VNiGe in Pnma, (210) slab
functional: RPBE
RPBE-calculated carbon adsorption energy ΔE_C*: 2.31 eV

Rh2As in Pnma
functional: r²SCAN
enthalpy of formation: -0.4 eV atom⁻¹

RuCu48Sn15 in Fmm2
functional: r²SCAN
crystallographic density Dx: 9.19 g/cc
E_hull (compound itself excluded from the hull): 60 meV/atom
cohesive energy of the solid: 3.73 eV atom⁻¹
density of states at the Fermi level: 0.31 per eV per atom

NbNiAs in Pnma, (210) surface
functional: RPBE
RPBE-calculated hydrogen adsorption energy ΔE_H*: -0.59 eV
RPBE adsorption energy of OH: -0.862 eV
ΔE_H* − ΔE_OH* from RPBE: 0.27 eV

SrMn2(PO4)2 in P-1
functional: r2SCAN+U
bulk modulus B: 84 GPa

Y11Ni4Zn9 in Cmmm
functional: r²SCAN
enthalpy of formation: -0.4 eV atom⁻¹

KCo2In9 in P6/mmm
functional: r2SCAN+rVV10
shear elastic modulus: 37 GPa
Young's modulus of elasticity: 92 GPa

Bi2Ge2S5 in P-3m1
functional: HSE06+D3
V/N: 22 Å³ per atom

Na3LiHf2S6 in C2/m, (021) surface
functional: r²SCAN
surface energy γ: 0.5 J/m^2

Fe2Co3Ga in P-3m1
functional: r²SCAN
crystallographic density Dx: 8.67 g/cc
E_hull (compound itself excluded from the hull): 5 meV/atom
cohesive energy of the solid: 4.64 eV atom⁻¹
density of states at the Fermi level: 0.19 per eV per atom

Ti3Nb3Sn2 in R32
functional: r²SCAN
remark: the magnetic order is undecided
highest magnetic moment on any atom: 0.35 Bohr magnetons
saturation magnetization: 0.14 T
magnitude of the spin polarisation of the Fermi-level density of states: 9 %
energy change from FM to the most stable non-FM ordering: 5 meV per magnetic atom

Ca2Ge7O16 in P-4b2, vacant oxygen site
functional: the study of a defect (r2SCAN, against HSE06's band edges)
energy to form one oxygen vacancy in the most reducing (O-poor) limit, with the Fermi level at the centre of the band gap: 0.69 eV